r2SCAN+rVV10 gives a single W adatom on the Ru(0001) surface whose outermost layer is one-quarter Au (remark: the slab's magnetism may be an artefact; the added element's arrangement is assumed) a d$_{TS}$(ad–Ru), shortest, lowest-barrier hop of 2.15 Å, a saddle-point height over the outermost atom of the clean surface, lowest-energy hopping path of 1.49 Å, an atoms-in-molecules (AIM) charge at the saddle point of the minimum-barrier hop of 0.60 e and an abs(m$_{s}$) of the adatom from Hirshfeld partitioning, saddle point of the lowest-barrier hop of 0.00 Bohr magnetons.